Calculated properties

DFT-LDA gives SnZrGe2Se8 in Pmm2 (at 2 GPa) a density of electronic states g(E) within roughly 0.4 eV on either side of the Fermi level of 0.463 states/eV per atom.